- complex of an O vacancy and 2 substitutional La (replacing 2 neighboring Hf) close to the amorphous HfO₂/amorphous SiO₂ interface, 2.7 Å into the a-HfO₂ from interface 1: HISS (remark: one site in one model; the glass itself may hold the carrier; includes a wider rearrangement of the stack; the same calculation in HSE06 missed its lab check) defect level (0/-1) above EV of a-HfO₂ 5.62 eV, defect level (-1/-2) above EV of a-HfO₂ 6.08 eV